Relaxed structures from a DFT study of interstitial B at the 90° Shockley partial in Ge (Fd-3m)

They can include metastable forms and reference structures, such as a clean host or a free molecule. Learned potentials proposed many of the starting structures, and made any amorphous part.

The defect in the dipole's cell (BGe576, charge -1), relaxed in r2SCAN:
577
Lattice="19.6782 -19.7375 0.0104 21.9969 19.7375 -0.0297 0 0 16.0607" pbc="T T T"
Ge 20.505 -16.854 0.015
Ge 22.785 -16.014 0.015
Ge 15.724 -13.58 0.012
Ge 22.696 -13.555 0.01
Ge 18.044 -12.745 0.014
Ge 24.975 -12.685 0.008
Ge 11.004 -10.307 0.019
Ge 18.018 -10.276 0.01
Ge 24.953 -10.241 0.005
Ge 20.341 -9.451 0.008
Ge 20.376 -6.989 0.009
Ge 27.282 -6.975 -0.001
Ge 15.73 -6.163 0.003
Ge 22.701 -6.16 0.005
Ge 29.59 -6.17 0.02
Ge 8.612 -6.146 0.009
Ge 8.528 -3.669 -0.002
Ge 15.834 -3.692 0.004
Ge 22.811 -3.699 0.006
Ge 29.648 -3.719 0.045
Ge 3.831 -2.876 0.02
Ge 18.207 -2.882 0.003
Ge 25.141 -2.867 -0.002
Ge 18.521 -0.429 0.01
Ge 1.149 0.418 0.034
Ge 20.855 0.417 -0.007
Ge 28.167 2.822 -0.01
Ge 35.507 2.78 0.004
Ge 7.671 2.92 -0.004
Ge 21.148 2.87 0.004
Ge 14.354 3.019 0.017
Ge 23.494 3.702 0.005
Ge 37.807 3.689 -0.006
Ge 16.657 3.763 0.003
Ge 30.635 6.084 0.022
Ge 16.719 6.199 0.003
Ge 23.607 6.164 0.001
Ge 32.988 6.922 -0.008
Ge 19.024 7.008 -0.003
Ge 25.949 6.974 0.005
Ge 25.98 9.443 -0.001
Ge 19.046 9.456 -0.004
Ge 14.459 10.261 0.013
Ge 21.35 10.284 -0.008
Ge 28.315 10.255 0.005
Ge 14.432 12.695 0.037
Ge 21.315 12.74 -0.013
Ge 28.289 12.735 -0.007
Ge 23.62 13.566 -0.012
Ge 23.525 16.025 -0.016
Ge 18.896 16.838 -0.022
Ge 3.507 -0.411 0.085
Ge 7.948 0.451 0.072
Ge 30.586 3.584 0.054
Ge 31.959 -2.945 0.168
Ge 13.917 0.642 0.275
Ge 32.558 -0.658 0.984
Ge 11.6 0.651 1.308
Ge 34.89 -0.649 1.801
Ge 11.039 3.004 1.843
Ge 12.197 -6.085 1.944
Ge 12.233 -3.579 1.876
Ge 8.715 7.073 1.938
Ge 17.042 -16.859 2.017
Ge 19.336 -16.017 2.023
Ge 19.232 -13.559 2.018
Ge 26.124 -13.523 2
Ge 14.498 -12.804 2.019
Ge 21.535 -12.731 2.015
Ge 14.498 -10.305 2.011
Ge 21.502 -10.274 2.013
Ge 28.378 -10.243 1.982
Ge 16.838 -9.468 2.02
Ge 30.691 -9.49 2.001
Ge 9.835 -9.439 2.026
Ge 23.805 -9.436 2.014
Ge 30.689 -7.071 2.009
Ge 16.874 -6.987 2.023
Ge 23.835 -6.984 2.013
Ge 9.843 -6.929 2.013
Ge 19.219 -6.171 2.019
Ge 26.144 -6.163 2.005
Ge 5.035 -3.688 2.033
Ge 19.327 -3.704 2.023
Ge 26.233 -3.71 2.01
Ge 35.253 -3.049 2.023
Ge 21.676 -2.874 2.012
Ge 28.543 -2.906 2.046
Ge 7.357 -2.826 2.044
Ge 14.677 -2.818 1.988
Ge 21.94 -0.416 2.011
Ge 28.766 -0.443 1.986
Ge 17.485 0.42 2.038
Ge 24.299 0.416 1.974
Ge 39.373 0.415 1.965
Ge 4.263 2.888 2.016
Ge 17.715 2.877 2.014
Ge 24.64 2.867 2.011
Ge 34.162 3.511 1.999
Ge 20.034 3.706 2.012
Ge 27.031 3.662 2.016
Ge 6.507 3.772 1.982
Ge 13.268 3.899 1.998
Ge 34.152 6.038 1.996
Ge 27.116 6.139 2.012
Ge 20.142 6.164 2.006
Ge 13.297 6.305 2.008
Ge 29.481 6.929 2.042
Ge 15.608 7.033 2.009
Ge 22.462 6.997 2.006
Ge 29.502 9.431 2.017
Ge 15.613 9.459 2.014
Ge 22.498 9.458 2.003
Ge 17.905 10.281 2.003
Ge 24.819 10.283 2.003
Ge 17.868 12.724 1.997
Ge 24.794 12.749 1.999
Ge 20.155 13.557 1.996
Ge 27.116 13.581 2.001
Ge 20.055 16.007 1.985
Ge 22.334 16.849 1.988
Ge 22.023 19.312 1.99
Ge 32.983 -6.294 2.095
Ge 15.171 -0.386 2.083
Ge 4.675 0.437 2.093
Ge 31.688 2.761 2.123
Ge 32.979 -3.875 2.155
Ge 7.087 -0.354 2.199
Ge 31.035 0.37 2.502
Ge 11.74 -0.356 3.611
Ge 35.865 0.359 3.844
Ge 11.131 -2.765 3.912
Ge 38.241 -0.436 3.944
Ge 9.884 3.857 3.864
Ge 9.871 6.28 3.922
Ge 20.509 -16.852 4.031
Ge 22.787 -16.01 4.032
Ge 15.729 -13.584 4.021
Ge 22.688 -13.559 4.024
Ge 18.048 -12.75 4.024
Ge 24.975 -12.726 4.018
Ge 11.004 -10.306 4.028
Ge 18.021 -10.284 4.022
Ge 24.938 -10.282 4.016
Ge 20.342 -9.46 4.021
Ge 27.23 -9.463 3.998
Ge 13.333 -9.432 4.01
Ge 20.376 -6.998 4.021
Ge 27.233 -7.035 4.01
Ge 13.35 -6.927 3.987
Ge 29.544 -6.304 4.011
Ge 22.695 -6.165 4.019
Ge 8.682 -6.055 4.032
Ge 15.712 -6.133 4.028
Ge 29.567 -3.899 4.024
Ge 36.361 -3.794 4.049
Ge 15.786 -3.651 4.036
Ge 22.798 -3.707 4.017
Ge 8.671 -3.533 4.025
Ge 3.802 -2.886 4.03
Ge 18.18 -2.866 4.032
Ge 25.118 -2.88 4.014
Ge 3.474 -0.422 4.037
Ge 25.337 -0.422 4.005
Ge 1.143 0.422 4.011
Ge 20.842 0.42 4.044
Ge 27.657 0.376 3.981
Ge 35.497 2.82 3.977
Ge 14.29 2.909 3.983
Ge 21.151 2.874 4.02
Ge 7.619 3.017 4.016
Ge 16.604 3.706 4.017
Ge 23.497 3.708 4.013
Ge 37.814 3.686 3.988
Ge 16.699 6.158 4.014
Ge 23.612 6.174 4.012
Ge 32.994 6.922 4.011
Ge 19.007 6.983 4.013
Ge 25.955 6.993 4.011
Ge 12.159 7.072 4.014
Ge 19.037 9.435 4.008
Ge 12.155 9.489 4.019
Ge 25.996 9.47 4.009
Ge 14.473 10.23 4.034
Ge 21.34 10.271 4.011
Ge 28.335 10.304 4.013
Ge 21.307 12.729 4.006
Ge 28.335 12.798 4.005
Ge 16.734 13.507 4.025
Ge 23.609 13.556 4.005
Ge 23.505 16.014 3.998
Ge 18.92 16.843 4
Ge 18.48 -0.411 4.092
Ge 14.034 0.446 4.066
Ge 28.153 2.814 4.052
Ge 30.635 6.09 4.082
Ge 14.463 12.647 4.062
Ge 31.8 -3.008 4.16
Ge 30.597 3.589 4.153
Ge 8.051 0.629 4.303
Ge 31.195 -0.666 4.734
Ge 10.359 0.642 5.346
Ge 28.901 -0.644 5.803
Ge 34.952 -0.455 5.917
Ge 10.919 2.984 5.873
Ge 17.017 -16.866 6.035
Ge 19.319 -16.029 6.038
Ge 19.221 -13.569 6.037
Ge 26.12 -13.51 6.04
Ge 14.553 -12.744 6.029
Ge 21.525 -12.743 6.035
Ge 14.526 -10.266 6.015
Ge 21.49 -10.286 6.032
Ge 28.384 -10.257 6.001
Ge 23.793 -9.458 6.024
Ge 30.685 -9.463 6.034
Ge 9.835 -9.444 6.037
Ge 16.859 -9.449 6.028
Ge 16.89 -6.979 6.025
Ge 23.814 -7.01 6.027
Ge 30.683 -7.044 6.039
Ge 9.843 -6.938 6.035
Ge 19.231 -6.168 6.027
Ge 26.118 -6.204 6.019
Ge 12.192 -6.093 6.012
Ge 26.175 -3.769 6.025
Ge 5.015 -3.708 6.03
Ge 19.339 -3.707 6.027
Ge 12.221 -3.589 5.988
Ge 28.477 -3.027 6.007
Ge 21.683 -2.874 6.026
Ge 35.177 -2.93 6.011
Ge 7.317 -2.822 6.021
Ge 21.96 -0.419 6.035
Ge 24.284 0.427 6.02
Ge 39.369 0.41 5.965
Ge 4.265 2.9 6.03
Ge 17.699 2.873 6.033
Ge 24.62 2.878 6.027
Ge 13.229 3.744 6.001
Ge 20.029 3.699 6.027
Ge 26.993 3.691 6.029
Ge 34.318 3.664 6.021
Ge 6.515 3.793 6.044
Ge 34.231 6.139 6.012
Ge 13.264 6.19 6.008
Ge 20.138 6.161 6.024
Ge 27.101 6.161 6.024
Ge 8.729 7.048 5.957
Ge 15.577 6.976 6.024
Ge 22.462 6.988 6.022
Ge 29.454 6.978 6.048
Ge 15.603 9.409 6.034
Ge 22.495 9.45 6.02
Ge 29.491 9.461 6.027
Ge 17.899 10.242 6.021
Ge 24.817 10.272 6.019
Ge 17.878 12.683 6.02
Ge 24.787 12.738 6.013
Ge 20.155 13.555 6.014
Ge 27.106 13.563 6.014
Ge 20.071 16.012 6.012
Ge 22.349 16.853 6.011
Ge 22.05 19.321 5.995
Ge 32.988 -6.285 6.062
Ge 32.962 -3.868 6.102
Ge 14.633 -2.816 6.072
Ge 6.802 -0.384 6.129
Ge 4.498 0.432 6.07
Ge 17.314 0.428 6.106
Ge 31.992 2.803 6.12
Ge 14.889 -0.347 6.209
Ge 32.678 0.394 6.285
Ge 10.226 -0.389 7.624
Ge 10.851 -2.803 7.918
Ge 27.883 0.346 7.872
Ge 9.885 3.844 7.914
Ge 22.781 -16.017 8.047
Ge 15.731 -13.572 8.044
Ge 22.692 -13.559 8.043
Ge 18.049 -12.741 8.046
Ge 24.971 -12.692 8.039
Ge 11.007 -10.3 8.045
Ge 18.019 -10.273 8.042
Ge 24.946 -10.25 8.035
Ge 13.344 -9.457 8.026
Ge 20.341 -9.451 8.041
Ge 27.247 -9.432 8.009
Ge 13.378 -6.968 8.003
Ge 20.374 -6.989 8.041
Ge 27.27 -6.993 8.024
Ge 15.733 -6.16 8.036
Ge 22.697 -6.163 8.037
Ge 29.578 -6.199 8.043
Ge 8.612 -6.145 8.041
Ge 29.619 -3.758 8.038
Ge 36.329 -3.786 8.003
Ge 8.528 -3.668 8.03
Ge 15.836 -3.69 8.037
Ge 22.801 -3.701 8.038
Ge 18.21 -2.88 8.039
Ge 25.128 -2.873 8.028
Ge 18.523 -0.426 8.049
Ge 25.475 -0.425 7.961
Ge 38.33 -0.435 7.996
Ge 20.86 0.416 8.036
Ge 36.013 0.358 7.952
Ge 28.196 2.813 7.987
Ge 35.522 2.804 8.027
Ge 7.669 2.919 8.027
Ge 21.148 2.87 8.038
Ge 14.353 3.02 8.05
Ge 30.608 3.599 8.046
Ge 23.494 3.702 8.039
Ge 37.821 3.698 8.027
Ge 16.656 3.764 8.039
Ge 30.643 6.095 8.026
Ge 16.718 6.199 8.04
Ge 23.606 6.164 8.034
Ge 9.862 6.266 7.968
Ge 32.996 6.933 8.016
Ge 12.16 7.042 8.011
Ge 19.023 7.007 8.034
Ge 25.948 6.976 8.037
Ge 25.979 9.445 8.031
Ge 12.157 9.464 8.018
Ge 19.046 9.454 8.035
Ge 14.467 10.231 8.035
Ge 21.349 10.285 8.027
Ge 28.314 10.259 8.043
Ge 14.45 12.653 8.05
Ge 21.315 12.742 8.025
Ge 28.288 12.738 8.029
Ge 16.723 13.513 8.009
Ge 23.62 13.568 8.023
Ge 23.526 16.027 8.023
Ge 18.902 16.836 8.01
Ge 20.5 -16.855 8.05
Ge 31.937 -3.022 8.134
Ge 3.831 -2.875 8.055
Ge 3.499 -0.411 8.119
Ge 1.135 0.417 8.073
Ge 7.947 0.45 8.104
Ge 13.917 0.642 8.309
Ge 32.48 -0.653 8.47
Ge 11.599 0.651 9.34
Ge 34.698 -0.621 9.77
Ge 12.233 -3.58 9.908
Ge 11.038 3.004 9.875
Ge 26.122 -13.523 10.032
Ge 21.533 -12.731 10.048
Ge 14.499 -10.307 10.042
Ge 21.503 -10.273 10.045
Ge 28.374 -10.244 10.015
Ge 30.684 -9.485 10.036
Ge 23.806 -9.435 10.045
Ge 30.682 -7.065 10.043
Ge 23.839 -6.983 10.043
Ge 9.843 -6.933 10.044
Ge 26.148 -6.161 10.033
Ge 12.197 -6.087 9.976
Ge 26.242 -3.708 10.033
Ge 35.214 -3.003 10.02
Ge 21.685 -2.873 10.05
Ge 28.556 -2.908 10.047
Ge 14.677 -2.818 10.021
Ge 28.782 -0.455 9.975
Ge 21.978 -0.417 10.041
Ge 24.355 0.406 10.001
Ge 39.354 0.409 10.034
Ge 4.262 2.888 10.048
Ge 17.715 2.878 10.049
Ge 24.656 2.861 10.033
Ge 34.157 3.514 10.015
Ge 27.051 3.644 10.026
Ge 20.036 3.705 10.046
Ge 6.506 3.771 10.013
Ge 13.268 3.9 10.03
Ge 34.152 6.036 10.018
Ge 27.126 6.125 10.031
Ge 20.143 6.162 10.04
Ge 13.296 6.306 10.043
Ge 15.606 7.037 10.046
Ge 22.463 6.995 10.039
Ge 8.713 7.072 9.971
Ge 29.507 9.415 10.046
Ge 22.498 9.457 10.037
Ge 17.901 10.286 10.039
Ge 24.82 10.281 10.036
Ge 17.861 12.73 10.036
Ge 24.795 12.748 10.034
Ge 20.148 13.562 10.031
Ge 27.116 13.581 10.036
Ge 20.047 16.012 10.026
Ge 22.327 16.85 10.025
Ge 22.008 19.311 10.036
Ge 17.036 -16.863 10.057
Ge 19.33 -16.018 10.059
Ge 19.23 -13.56 10.052
Ge 14.497 -12.806 10.05
Ge 16.838 -9.468 10.052
Ge 9.837 -9.444 10.056
Ge 16.876 -6.986 10.056
Ge 32.988 -6.334 10.083
Ge 19.223 -6.17 10.052
Ge 32.991 -3.936 10.12
Ge 5.035 -3.687 10.068
Ge 19.334 -3.702 10.058
Ge 7.356 -2.826 10.077
Ge 15.173 -0.386 10.117
Ge 31.073 0.329 10.096
Ge 4.672 0.437 10.124
Ge 17.486 0.421 10.074
Ge 31.694 2.736 10.085
Ge 29.493 6.906 10.067
Ge 15.609 9.464 10.055
Ge 7.085 -0.354 10.231
Ge 11.739 -0.357 11.642
Ge 11.13 -2.766 11.942
Ge 35.704 0.326 11.878
Ge 9.884 3.859 11.895
Ge 24.979 -12.717 12.049
Ge 24.947 -10.269 12.048
Ge 13.33 -9.439 12.04
Ge 27.24 -9.44 12.03
Ge 27.257 -7.005 12.041
Ge 13.349 -6.932 12.018
Ge 29.562 -6.235 12.045
Ge 29.622 -3.809 12.044
Ge 25.15 -2.873 12.048
Ge 32.182 -0.566 12.038
Ge 25.412 -0.419 12.041
Ge 38.157 -0.422 11.998
Ge 1.143 0.423 12.046
Ge 27.754 0.372 12.022
Ge 35.452 2.803 12.009
Ge 14.29 2.909 12.014
Ge 21.161 2.87 12.049
Ge 7.62 3.019 12.047
Ge 23.51 3.699 12.039
Ge 37.783 3.664 12.022
Ge 23.619 6.166 12.04
Ge 9.871 6.283 11.954
Ge 32.992 6.906 12.038
Ge 19.006 6.985 12.044
Ge 25.965 6.978 12.036
Ge 12.158 7.079 12.046
Ge 19.034 9.437 12.04
Ge 26.001 9.458 12.036
Ge 21.338 10.273 12.043
Ge 28.341 10.289 12.043
Ge 21.303 12.73 12.038
Ge 28.338 12.788 12.036
Ge 16.713 13.542 12.049
Ge 23.606 13.556 12.037
Ge 23.501 16.013 12.031
Ge 18.898 16.865 12.03
Ge 20.509 -16.851 12.064
Ge 22.788 -16.006 12.065
Ge 15.717 -13.601 12.053
Ge 22.692 -13.553 12.056
Ge 18.038 -12.757 12.056
Ge 11.003 -10.318 12.058
Ge 18.02 -10.288 12.054
Ge 20.343 -9.459 12.052
Ge 20.383 -6.996 12.053
Ge 22.706 -6.159 12.051
Ge 8.682 -6.06 12.062
Ge 15.711 -6.135 12.06
Ge 15.788 -3.652 12.068
Ge 22.821 -3.701 12.051
Ge 36.325 -3.749 12.061
Ge 8.671 -3.537 12.056
Ge 31.89 -2.996 12.088
Ge 3.798 -2.885 12.063
Ge 18.182 -2.866 12.064
Ge 3.472 -0.421 12.069
Ge 18.494 -0.412 12.121
Ge 14.032 0.446 12.096
Ge 20.864 0.415 12.072
Ge 28.164 2.811 12.072
Ge 16.602 3.71 12.051
Ge 30.648 6.036 12.103
Ge 16.697 6.164 12.05
Ge 12.152 9.498 12.052
Ge 14.465 10.256 12.071
Ge 14.444 12.679 12.098
Ge 30.613 3.516 12.164
Ge 8.053 0.631 12.332
Ge 10.36 0.643 13.376
B 30.98 -0.32 13.669
Ge 28.975 -0.522 13.947
Ge 10.92 2.985 13.903
Ge 14.518 -10.28 14.046
Ge 28.385 -10.249 14.031
Ge 12.19 -6.096 14.042
Ge 12.22 -3.592 14.017
Ge 35.155 -2.907 14.049
Ge 34.674 -0.467 13.95
Ge 24.319 0.421 14.049
Ge 39.362 0.405 13.985
Ge 13.229 3.746 14.03
Ge 34.208 6.111 14.046
Ge 13.265 6.192 14.036
Ge 22.465 6.985 14.048
Ge 8.73 7.055 13.988
Ge 22.497 9.447 14.046
Ge 17.894 10.252 14.046
Ge 24.82 10.266 14.045
Ge 17.865 12.696 14.037
Ge 24.788 12.733 14.04
Ge 20.146 13.559 14.042
Ge 27.107 13.56 14.041
Ge 20.054 16.016 14.034
Ge 22.337 16.853 14.039
Ge 22.046 19.321 14.027
Ge 17.01 -16.872 14.065
Ge 19.313 -16.029 14.069
Ge 19.223 -13.568 14.066
Ge 26.122 -13.505 14.07
Ge 14.535 -12.763 14.059
Ge 21.529 -12.736 14.065
Ge 21.5 -10.276 14.063
Ge 9.835 -9.454 14.067
Ge 16.853 -9.456 14.058
Ge 23.806 -9.439 14.055
Ge 30.681 -9.446 14.063
Ge 16.889 -6.985 14.055
Ge 23.839 -6.985 14.059
Ge 30.677 -7.023 14.07
Ge 9.842 -6.946 14.065
Ge 19.232 -6.171 14.057
Ge 26.151 -6.163 14.052
Ge 32.967 -6.237 14.109
Ge 32.938 -3.811 14.137
Ge 5.016 -3.71 14.058
Ge 19.344 -3.708 14.056
Ge 26.247 -3.716 14.059
Ge 21.693 -2.874 14.056
Ge 28.568 -2.943 14.052
Ge 7.318 -2.823 14.05
Ge 14.631 -2.817 14.1
Ge 21.985 -0.421 14.064
Ge 4.503 0.434 14.098
Ge 17.315 0.427 14.13
Ge 4.269 2.902 14.06
Ge 17.702 2.871 14.06
Ge 24.63 2.874 14.058
Ge 34.288 3.628 14.061
Ge 20.033 3.698 14.053
Ge 27.002 3.682 14.059
Ge 6.518 3.797 14.074
Ge 20.141 6.159 14.051
Ge 27.107 6.151 14.055
Ge 29.467 6.942 14.074
Ge 15.573 6.991 14.057
Ge 15.594 9.43 14.07
Ge 29.497 9.436 14.056
Ge 6.805 -0.384 14.158
Ge 14.889 -0.348 14.236
Ge 31.952 2.758 14.203
Ge 32.457 0.351 14.848
Ge 10.227 -0.389 15.653
Ge 10.851 -2.803 15.948
Ge 35.975 0.333 15.901
Ge 9.887 3.846 15.943
Ge 27.254 -9.418 16.04
Ge 13.376 -6.972 16.033
Ge 36.322 -3.789 16.028
Ge 25.458 -0.416 16.034
Ge 38.308 -0.435 16.006
Ge 27.841 0.367 15.954
Ge 9.864 6.269 15.996
Ge 12.162 7.045 16.037
Ge 12.157 9.467 16.042
Ge 16.72 13.513 16.035
Ge 13.34 -9.462 16.056
